Simulation summary

titanite-type CaAlSiO$_4$F, $\mathrm{V_{Si}}$ defect, in the growth that favours it most / r2SCAN with HSE06 band edges (remark: further charges may be stable) / defect formation energy E^f for a mid-gap Fermi level: 5.63 eV